Computed values

| Formula | System | Functional | Remark | Result |
|---|---|---|---|---|
| Zr–O bond cleavage in Zr(OH)3-OZr(OH)3 (ZrO2 cluster model) by acetic acid in aqueous solution | 3 extra explicit H2O, [etchant] = 1 M, incoming ligand coordinates to the metal first | PBE0-D3(BJ)/SMD//B3LYP-D4 | this method missed its lab check; includes the metal's uptake of water; the metal may hold too few waters; forms with a further bridge, which can be much lower, were left out | G(reactant complex) − G(separated reactants) at 25 °C -51.1 kJ mol⁻¹; free energy of TS1 (Zr–O formation with H transfer) relative to the isolated reactants at 25 °C -36.0 kJ mol⁻¹; relative Gibbs energy of intermediate 1 (bond intact, new group other than H2O on the metal center, 25 °C, separated reactants = 0) -89.6 kJ mol⁻¹; Gibbs free energy change at 25 °C from the separated reactants to the second intermediate, with the bond intact and a new non-water ligand on the metal center -56.9 kJ mol⁻¹; Gibbs free energy of TS3 (Zr-O bond cleavage) relative to the separated reactants at 25 °C -47.2 kJ mol⁻¹; G_rel of the product complex (25 °C, reference: infinitely separated reactants) -51.5 kJ mol⁻¹ |
| aqueous-phase hydrolysis of the Ge-Si linkage by water in the Ge(SiH3)(OH)2-SiH3 cluster representing SiGe | no further explicit solvent waters, etchant at 1 M, direct pathway, no adduct | r²SCAN-D4/SMD//B3LYP-D4 | this method missed its lab check | G(reactant complex) − G(separated reactants) at 25 °C 9.5 kJ mol⁻¹; free energy of activation (ΔG‡) measured from the separate reactants for Ge-Si bond rupture accompanied by Ge-O bond formation and hydrogen transfer at 25 °C 173.6 kJ mol⁻¹; G_rel of the product complex (25 °C, reference: infinitely separated reactants) -13.7 kJ mol⁻¹ |
| aqueous acid attack by H3O⁺ on cluster-modeled AlN (Al(OH)F(H2O)-NHAl(OH)2(H2O)) with hydrolytic Al-N bond rupture | 3 more waters included explicitly, 1 mol dm⁻³ etchant, proceeds by hydrolysis | r²SCAN-D4/SMD//B3LYP-D4 | this method missed its lab check; includes the metal's uptake of water; the metal may hold too few waters; forms with a further bridge, which can be much lower, were left out | G(reactant complex) − G(separated reactants) at 25 °C -42.9 kJ mol⁻¹; ΔG(TS) relative to separated reactants (Al–N bond breaking, H transfer, 25 °C) 23.3 kJ mol⁻¹; G_rel of the product complex (25 °C, reference: infinitely separated reactants) -101.7 kJ mol⁻¹ |
| the aqueous cleavage of the In-N bond of InF2(H2O)-NHIn(OH)2(H2O) (a cluster model of InN) by OH⁻ | 3 further explicit waters, etchant at 1 mol/L, hydrolysis | LC-ωPBE-D3(BJ)/SMD//B3LYP-D4 | this method missed its lab check; includes the metal's uptake of water; the metal may hold too few waters; forms with a further bridge, which can be much lower, were left out | G(reactant complex) − G(separated reactants) at 25 °C -61.8 kJ mol⁻¹; Gibbs energy of the activated complex for indium–nitrogen bond rupture minus that of the isolated reactants at 25 °C 4.3 kJ mol⁻¹; G_rel of the product complex (25 °C, reference: infinitely separated reactants) -72.9 kJ mol⁻¹ |
| aqueous cleavage of the Si-C bond of SiF3-CH2SiH3 (a cluster model of SiC or SiCO) by OH⁻ with N(CH3)4⁺ | with 3 extra water molecules treated explicitly, 1 mol L⁻¹ preassembled etchant, via an associative pathway | ωB97M-V/SMD//B3LYP-D4 | this method missed its lab check | G(reactant complex) − G(separated reactants) at 25 °C 22.2 kJ mol⁻¹; Gibbs energy of the addition intermediate at 25 °C measured from the isolated reactants -63.1 kJ mol⁻¹; G(TS2) − G(separated reactants), Si–O forming, Si–C breaking, H transfer, 25 °C 77.4 kJ mol⁻¹; G_rel of the product complex (25 °C, reference: infinitely separated reactants) -151.6 kJ mol⁻¹ |
| the aqueous cleavage of the Si-Ge bond of SiH2(GeH3)-GeH3 (a cluster model of SiGe) by water | no further explicit waters, etchant at 1 mol/L, direct path with no adduct | LC-ωPBE-D3(BJ)/SMD//B3LYP-D4 | this method missed its lab check | G(reactant complex) − G(separated reactants) at 25 °C 11.5 kJ mol⁻¹; free energy of activation (ΔG‡) measured from the separate reactants for Si-Ge bond rupture accompanied by Si-O bond formation and hydrogen transfer at 25 °C 180.4 kJ mol⁻¹; G_rel of the product complex (25 °C, reference: infinitely separated reactants) -28.7 kJ mol⁻¹ |
| aqueous H2O2/F⁻ oxidation of the Si-Ge bond in a SiH2(OH)-GeH3 cluster representing SiGe | 3 extra explicit H2O, preassociated etchant at 1 mol/L, multistep oxidation | ωB97M-V/C-PCM//B3LYP-D4 | this method missed its lab check | G(reactant complex) − G(separated reactants) at 25 °C 16.7 kJ mol⁻¹; free energy of TS1 (Si–O formation with H transfer) relative to the isolated reactants at 25 °C 45.8 kJ mol⁻¹; Gibbs free energy at 25 °C of adduct intermediate Int1 referenced to the infinitely separated reactants 34.2 kJ mol⁻¹; ΔG(TS2, 2 H transfers) vs. separated reactants at 25 °C 53.1 kJ mol⁻¹; free energy of intermediate 2 (an adduct) with respect to the isolated reactants at 25 °C 40.0 kJ mol⁻¹; ΔG_TS3 (relative to separated reactants, Ge-O formation, Si-Ge cleavage, O-O cleavage, H transfer, T = 25 °C) 59.6 kJ mol⁻¹ |
| Si-Ge bond breaking by H2O, with assistance from NH3, in the water-solvated Si(GeH3)3-GeH3 cluster model of SiGe | with 3 extra explicit water molecules and 1 M etchant, via an associative route | LC-ωPBE-D3(BJ)/SMD//B3LYP-D4 | this method missed its lab check | G(reactant complex) − G(separated reactants) at 25 °C 25.3 kJ mol⁻¹; free energy of TS1 (Si–O formation with H transfer) relative to the isolated reactants at 25 °C 90.2 kJ mol⁻¹; Gibbs free energy at 25 °C of adduct intermediate Int1 referenced to the infinitely separated reactants 80.8 kJ mol⁻¹; ΔG‡(TS2) with respect to the separated reactants for Si–Ge bond scission at 25 °C 104.6 kJ mol⁻¹; Gibbs free energy of the second intermediate (bond cleaved, new group on the central atom) relative to the separated reactants at 25 °C 78.7 kJ mol⁻¹; ΔG‡ for H transfer via TS3 measured from the separated reactants at 25 °C 83.1 kJ mol⁻¹ |
| the aqueous cleavage of the Ge-Ge bond of GeH(GeH3)2-GeH3 (a cluster model of germanium) by water (helped by NH3) | 3 further explicit waters, etchant at 1 mol/L, direct path with no adduct | ωB97M-V/SMD//B3LYP-D4 | this method missed its lab check | G(reactant complex) − G(separated reactants) at 25 °C 25.9 kJ mol⁻¹; Gibbs free energy of the intermediate (bond cleaved, new group on the central atom) relative to the separated reactants at 25 °C 123.1 kJ mol⁻¹; free energy of the hydrogen-transfer transition state TS2 with respect to the isolated reactants at 25 °C 148.2 kJ mol⁻¹; G_rel of the product complex (25 °C, reference: infinitely separated reactants) 47.8 kJ mol⁻¹ |
| the aqueous cleavage of the Cd-Te bond of Cd(OH)(H2O)2-TeH (a cluster model of CdTe) by acid hydrolysis with H3O⁺ | 3 further explicit waters, etchant at 1 mol/L, hydrolysis | r²SCAN-D4/SMD//B3LYP-D4 | this method missed its lab check; a structure keeps a stray imaginary mode; includes the metal's uptake of water; the metal may hold too few waters | G(reactant complex) − G(separated reactants) at 25 °C -47.4 kJ mol⁻¹; Gibbs energy at 25 °C of the activated complex (forming Cd···O, breaking Cd···Te) minus that of the isolated reactants 4.8 kJ mol⁻¹; G_rel of the product complex (25 °C, reference: infinitely separated reactants) -7.7 kJ mol⁻¹ |
| Zn–Te bond cleavage in Zn(OH)(H2O)2-TeH (a cluster model of ZnTe) by HCl in aqueous solution | 1 M pre-complexed etchant, +3 explicit H2O, new metal-ligand bond forms first | ωB97M-V/SMD//B3LYP-D4 | this method missed its lab check; includes the metal's uptake of water; the metal may hold too few waters | G(reactant complex) − G(separated reactants) at 25 °C -60.5 kJ mol⁻¹; free energy of the Zn–Cl bond-forming transition state TS1 relative to the isolated reactants at 25 °C -46.6 kJ mol⁻¹; Gibbs free energy of the intermediate (bond intact, new non-water ligand on the metal) relative to the separated reactants at 25 °C -79.4 kJ mol⁻¹; G_rel of the product complex (25 °C, reference: infinitely separated reactants) -47.1 kJ mol⁻¹ |
| aqueous cleavage of the Ge-Ge bond of Ge(OH)3-GeH3 (a cluster model of germanium) by HF with H3O⁺ | with 3 extra water molecules treated explicitly, 1 mol L⁻¹ preassembled etchant, via an associative pathway | ωB97M-V/SMD//B3LYP-D4 | this method missed its lab check | G(reactant complex) − G(separated reactants) at 25 °C 16.1 kJ mol⁻¹; first transition-state Gibbs energy referenced to infinitely separated reactants (germanium–fluorine bond formation and 2 hydrogen transfers, 25 °C) 35.1 kJ mol⁻¹; Gibbs free energy at 25 °C of adduct intermediate Int1 referenced to the infinitely separated reactants 9.6 kJ mol⁻¹; Gibbs free energy of TS2 (Ge–Ge cleavage with 2 H transfers) relative to the separated reactants at 25 °C 175.8 kJ mol⁻¹; Gibbs free energy of the second intermediate (bond cleaved, new group on the central atom) relative to the separated reactants at 25 °C 175.3 kJ mol⁻¹; G_rel of the product complex (25 °C, reference: infinitely separated reactants) 14.0 kJ mol⁻¹ |